At the rev-vdW-DF2 level, SiH₃N(CH₃)₂(ads) → SiH₂N(CH₃)₂(ads) + H(ads) on Si-terminated CoSi₂(111) at an EtCp precoverage of 3.4 nm⁻² (supercell area of 1.49 nm²) (remark: this method missed its lab check on clean surfaces' barriers; the layer has a lower arrangement that the search missed; the barrier may be too high, as the path starts above the reactants' lowest state; the clean surface was searched harder than the layer; it binds differently on the clean surface; the clean surface's cell may differ in width; the clean surface's value is doubtful) shows an energy of the transition state less that on the clean surface, both relative to the gas of 1.95 eV.

At the optB88-vdW//rev-vdW-DF2 level, the step HCOOH* → COOH* + H* on DMBD-precovered Ru(0001) (1.3 DMBD/nm²) (1.59 nm² cell, dmbd: 2,3-dimethylbutadiene) (remark: the same calculation in rev-vdW-DF2 missed its lab check on clean surfaces' barriers; the clean surface's cell may differ in width) shows an energy of the transition state less that on the clean surface, both relative to the gas of 0.03 eV.